DFT results

When ordered NbTe0.5Se1.5 (space group P3m1) is calculated with r2SCAN+D3(BJ) (remark: without LO-TO splitting), the highest Γ-point phonon frequency is 293 1/cm.